DFT results

r2SCAN+rVV10 run on a-SiO₂ terminated by OH at an areal density of 4.1 nm⁻², band of the O-H stretch of hydrogen-bonded OH bonded to Hf and Si (one mode per cell) at the reacting site before the step O-H* + O-HfI3* → (O)2HfI2* + HI (earlier: HfI4 binds at O-H and loses I as HI), cell covering 1.5 square nanometres (remark: one small patch, and a learned potential made the glass) finished: bond length averaged over the stretching bonds = 0.981 Å, longitudinal interatomic force constant (Cartesian IFC) of the bond = 40.3 eV/Å², H-bond contact distance between H and O = 1.90 Å